Simulation summary

Within r2SCAN, interstitial H in amorphous InGaZnO4 of low density (5.24 g/cm³) (168-atom sample no. 4) (remark: a learned potential made the glass; not checked against measurements; the RPA puts such levels lower in energy) is found to have a transition level below conduction band (+1/-1, between each charge's most stable site, counting only the hydride at -1) of -0.89 eV and a transition level below conduction band (+1/-1, between each charge's most stable site) of -0.47 eV.